LiPd2Sn (space group Fm-3m) was studied in BLYP, where its elastic modulus C44 equals 38.74 GPa and its ν_VRH equals 0.409. Within WC, Se2TeZn3 (space group P-3m1) (constrained to the Sn3Se2Te lattice) is found to have an average DOS within approximately ±0.2 eV of the Fermi level of 0.362 states/eV per atom.